Ba2RuIrGe2 (P-4m2) was studied in r2SCAN+rVV10, where its Ir–Ge nearest-neighbor distance equals 2.48 Å, its Ru–Ge nearest-neighbor distance equals 2.48 Å and its Ba–Ge nearest-neighbor distance equals 3.33 Å.
Ni₂AsS₂ (P6₃/mmc) was studied in r2SCAN+rVV10, where its Ni–S nearest-neighbor distance equals 2.25 Å and its Ni–As nearest-neighbor distance equals 2.40 Å.
CuNbO₃ (C2/m) was studied in r2SCAN meta-GGA, where its Cu–O nearest-neighbor distance equals 1.79 Å and its Nb–O nearest-neighbor distance equals 1.79 Å.
Sc₇Ga₃N₂ (Cmmm) was studied in r2SCAN meta-GGA, where its Sc–N nearest-neighbor distance equals 2.14 Å and its Sc–Ga nearest-neighbor distance equals 2.92 Å.